HSE06 hybrid DFT run on h-BN (P63/mmc, no. 194), V_B center, at the measured lattice, charge -1, spin 1, about D3h symmetry, nucleus: B with 3 N at 1.44 to 1.45 Å, 3.77 Å from the atom with the most spin, mean of 6 alike (remark: in a test radical the isotropic part was over 25% off the all-electron value) finished: smallest-magnitude principal value of the ¹¹B hyperfine tensor = 1.85 MHz, ¹¹B principal hyperfine component A2 (intermediate in magnitude) = 2.06 MHz, ¹¹B hyperfine tensor eigenvalue of largest magnitude = 3.31 MHz, core contribution to A_iso(¹¹B) = -0.14 MHz